Computed values

Calculations on TaWMoP₃ in P3m1 with WC yield a density of states within about 0.2 eV of the Fermi level of 0.442 states/eV per atom.

With PBEsol, we obtain for SrPdCdCu in F-43m a density of states within about 0.2 eV of the Fermi level of 0.381 states/eV per atom and a mean Fermi velocity of 8.494 10⁵ m/s.

Calculations on HfZrC2 in P4/mmm (-1.2% uniaxial strain along [001]) with PW91 yield a density of states within about 0.2 eV of the Fermi level of 0.139 states/eV per atom.

With LDA, we obtain for Sr₂TiIrS₆ in I4/m a density of states within about 0.2 eV of the Fermi level of 0.446 states/eV per atom.

Calculations on TaNbSe₈ in P422 (ε_biax = -1.5% in the (001) plane) with PBE yield a density of states within about 0.2 eV of the Fermi level of 0.259 states/eV per atom, an energy relative to the unstrained cell of 5.158 meV/atom and a mean in-plane stress, positive in tension of -2.117 GPa.

With SCAN, we obtain for Ba₃Al₃SiGe₂ in R32 a density of states within about 0.2 eV of the Fermi level of 0.504 states/eV per atom.

Calculations on Pb₂FeNbO₆ in P4/mmm (ε_biax = -0.5% in the (100) plane) with PBE yield a density of states within about 0.2 eV of the Fermi level of 0.276 states/eV per atom, a spin polarisation near the Fermi level of -46.48 %, a largest spin moment on one atom of 3.442 μB, an energy relative to the unstrained cell of 0.649 meV/atom and a mean in-plane stress, positive in tension of -1.247 GPa. Experiment gives unstrained PbFe0.5Nb0.5O3 (alloy, rhombohedral perovskite, R3) an ordered moment of 0.8 μB (polycrystal, for Fe, 77 K, neutron diffraction).

Calculations on SbBP₂ in P-3m1 (fixed AlBP₂ cell) with LDA yield a density of states within about 0.2 eV of the Fermi level of 0.312 states/eV per atom.